Computed values

Compound & Space group & System & Functional & Remark & Result \\
\hline
hexagonal Pd$_2$Si & P$\bar{6}$2m & randomly distributed Pd_Si substitutional defects, concentration 10% on the silicon sublattice, 3.2 per 100 sites overall & LDA on PBEsol geometries & many defects may have changed form on relaxing & N(E$_F$) 0.33 states/(eV atom) \\
hydrogen-passivated silicon (110) surface & - & reaction BH3(g) + H* → BH2* + H2(g) (exchange with a surface group; the two bonds swap partners) at a surface Si atom, 1.25 nm² slab cell & r²SCAN+rVV10 & not checked against measurements & E$_{ads}$ of the unreacted molecule (negative = bound) -0.82 eV; reaction energy from separated reactants to separated products 0.05 eV; reaction energy from separated reactants to adsorbed products, before desorption 0.02 eV; desorption energy of the gaseous product 0.03 eV \\
the aqueous equilibrium [Au(H2O)4]³⁺ + Br⁻ ⇌ [AuBr(H2O)3]²⁺ + H2O & - & - & LC-ωPBE-D3(BJ)/SMD//B3LYP-D4 with no outer waters & the same calculation in ωB97M-V/SMD missed its lab check; the method's mean absolute error on like measurements is 8.8 log units & log10 of the association constant at 25 °C 26.6 \\
one bismuth atom on an unsupported, defect-free monolayer of 1H-MoTe$_2$ & - & - & r²SCAN+rVV10 & not checked against measurements; assumes that the spin changes freely & barrier to cross the sheet from its landing position 2.23 eV \\